{"formula": "monoclinic HfO2", "sg": "P21/c", "case": "Ru substituting for Hf, charge -2", "xc": "r²SCAN", "Bader effective charge of an individual Hf atom at a distance of 3.8 Å from the defect center [e]": 2.64, "Bader effective charge of an individual Hf atom at a distance of 3.9 Å from the defect center [e]": 2.61}